Computed values

Ti2HfC (Cmmm), in the HfTi2O lattice; DFT (LDA); computed band gap Eg: 0.00 eV
MgCdSSe (Pmm2), at 1 GPa; Hartree-Fock; computed band gap Eg: 8.89 eV
ZnHgMg2S4 (P3m1), P = 1 GPa; HISS; computed band gap Eg: 2.65 eV
CdTa8 (I4/mmm); DFT (r2SCAN); computed band gap Eg: 0.00 eV
LuBrI2 (P2_1/m), +1.5% (010) biaxial strain, out-of-plane dimension fixed; r²SCAN0; computed band gap Eg: 4.45 eV
W2GeC (P6_3/mmc), in the Nb2GeC lattice; DFT (r2SCAN); computed band gap Eg: 0.00 eV
Ga2AgSc3 (P4/mmm); hybrid DFT (HSE06); computed band gap Eg: 0.00 eV
YLu3O6 (P3m1); hybrid DFT (HSE06); computed band gap Eg: 5.67 eV